Simulation summary

a shorted capacitor of polar (Pca21) Hf0.5Zr0.5O2 (001) between Mo(110) electrodes (8 cation planes thick, ordered alloy, bcc Mo strained to fit the film, abrupt single-domain model, polarization counted from cubic fluorite, with 1/2 N added for each outermost cation at its top interface, at the bottom electrode) was studied in TASK on r2SCAN+rVV10 geometries (remark: the same calculation in r2SCAN+rVV10 missed its lab check; includes any change in the interface's bonding), where its change in the electron barrier on polarization switching (pointing away from the electrode minus toward it) equals 0.14 eV.